Relaxed structures from a DFT study of Be on B's site next to O on N's site in BN (P63/mmc); at the measured lattice

They can include metastable forms, forms that only their symmetry keeps from distorting, and reference structures, such as a clean host or a free molecule. Many lattices were held, and may come from another functional. Learned potentials proposed many of the starting structures, and made any amorphous part.

A supercell with the defect (83 B, 1 Be, 83 N and 1 O atoms), relaxed in r2SCAN:
168
Lattice="-8.764 6.5056 -6.661 -8.764 6.5056 6.661 8.764 6.5056 -6.661" pbc="T T T"
O 0.107 11.529 -11.657
Be -1.259 12.316 -11.657
N -1.238 13.846 -11.658
N -1.25 12.283 -8.352
B -6.259 9.392 -8.327
B -3.755 9.392 -8.333
B -1.253 9.391 -8.337
B 1.254 9.39 -8.333
B 3.758 9.39 -8.325
N -5.007 10.114 -8.33
N -2.503 10.114 -8.336
N 0.001 10.114 -8.345
N 2.505 10.114 -8.334
B -5.006 11.56 -8.334
B -2.504 11.559 -8.347
B 0 11.56 -8.338
N -6.259 12.283 -8.328
N -3.755 12.283 -8.335
B -6.258 13.728 -8.329
B -3.754 13.728 -8.337
B -1.251 13.73 -8.346
N -5.007 14.452 -8.328
N -2.503 14.452 -8.334
B -5.006 15.896 -8.328
N -6.259 16.62 -8.32
N 6.189 5.029 -4.996
N -6.235 5.072 -4.996
N -3.744 5.076 -4.996
N -1.25 5.077 -4.997
N 1.243 5.077 -4.997
N 3.73 5.074 -4.996
B -7.452 5.806 -4.996
B -4.983 5.804 -4.996
B -2.495 5.802 -4.996
B -0.001 5.802 -4.997
B 2.493 5.801 -4.996
B 4.993 5.788 -4.996
N -7.512 7.235 -4.996
N -5.001 7.245 -4.996
N -2.499 7.246 -4.996
N 0.001 7.247 -4.997
N 2.503 7.248 -4.996
N 5.011 7.25 -4.996
B -8.773 8.007 -4.997
B -6.256 7.967 -4.996
B -3.748 7.97 -4.996
B -1.247 7.969 -4.996
B 1.256 7.969 -4.996
B 3.765 7.969 -4.996
B 6.27 7.997 -4.996
N -8.746 9.45 -4.996
N -6.254 9.413 -4.996
N -3.75 9.413 -4.996
N -1.248 9.414 -4.996
N 1.253 9.415 -4.996
N 3.758 9.421 -4.996
B -5.002 10.134 -4.996
B -2.498 10.136 -4.996
B 0.004 10.137 -4.996
B 2.506 10.137 -4.996
B -10.013 10.156 -4.997
B -7.5 10.154 -4.996
N -10.01 11.601 -4.997
N -7.501 11.597 -4.997
N -5 11.58 -4.996
N -2.499 11.581 -4.996
N 0.002 11.582 -4.996
B -8.757 12.314 -4.997
B -6.248 12.307 -4.996
B -3.749 12.302 -4.996
B -1.249 12.304 -4.996
N -3.748 13.748 -4.996
N -1.25 13.749 -4.996
N -8.755 13.761 -4.997
N -6.246 13.751 -4.996
B -10.009 14.485 -4.997
B -7.497 14.462 -4.996
B -4.995 14.47 -4.996
B -2.498 14.472 -4.996
N -10.002 15.939 -4.996
N -7.489 15.912 -4.996
N -4.994 15.917 -4.996
B -8.734 16.6 -4.996
B -6.235 16.635 -4.996
B -2.502 2.885 -1.66
B 0.001 2.886 -1.661
N -3.755 3.608 -1.665
N -1.25 3.609 -1.663
N 1.253 3.609 -1.665
B -6.258 5.054 -1.672
B -3.754 5.053 -1.665
B -1.251 5.054 -1.663
B 1.254 5.054 -1.666
N -7.511 5.777 -1.684
N -5.007 5.777 -1.67
N -2.503 5.777 -1.665
N 0.001 5.777 -1.664
B -7.511 7.225 -1.675
B -5.007 7.223 -1.667
B -2.503 7.222 -1.663
B 0.001 7.222 -1.663
N -8.762 7.946 -1.674
N -6.259 7.946 -1.67
N -3.755 7.946 -1.665
N -1.251 7.946 -1.66
N 1.253 7.946 -1.662
B -11.266 9.391 -1.672
B -8.763 9.392 -1.671
B -6.259 9.392 -1.666
B -3.755 9.392 -1.66
B -1.253 9.391 -1.656
B 1.254 9.39 -1.66
N -12.519 10.114 -1.666
N -10.014 10.115 -1.669
N -7.511 10.115 -1.667
N -5.007 10.114 -1.663
N -2.503 10.114 -1.657
B -15.022 11.559 -1.66
B -12.518 11.559 -1.667
B -10.015 11.559 -1.668
B -7.51 11.56 -1.665
B -5.006 11.56 -1.659
B 0 11.56 -1.655
N -13.771 12.283 -1.662
N -11.267 12.283 -1.667
N -8.763 12.283 -1.668
N -6.259 12.283 -1.664
N -3.755 12.283 -1.658
B -13.771 13.729 -1.665
B -11.267 13.728 -1.669
B -8.763 13.728 -1.668
B -6.258 13.728 -1.663
B -3.754 13.728 -1.656
N -15.023 14.452 -1.662
N -12.519 14.451 -1.667
N -10.015 14.451 -1.671
N -7.511 14.451 -1.67
N -5.007 14.452 -1.664
N -2.503 14.452 -1.658
N 0.001 10.114 -1.648
B -2.504 11.559 -1.646
N -1.25 12.283 -1.641
B -1.251 13.73 -1.646
N -2.508 2.942 1.665
B -3.757 3.649 1.664
N -6.261 5.077 1.665
N -3.756 5.093 1.664
B -7.511 5.799 1.665
B -5.011 5.803 1.665
B -2.501 5.813 1.664
N -7.515 7.244 1.665
N -5.015 7.243 1.664
N -2.498 7.258 1.664
B -8.763 7.967 1.665
B -6.265 7.968 1.665
B -3.764 7.963 1.664
N -11.262 9.412 1.665
N -8.766 9.412 1.665
N -6.27 9.411 1.665
N -3.775 9.394 1.664
B -12.506 10.137 1.665
B -10.012 10.137 1.665
B -7.516 10.137 1.665
B -5.02 10.136 1.665
B -2.538 10.137 1.665
N -7.511 5.777 5.014
B -7.511 7.225 5.004
N -8.762 7.946 5.003
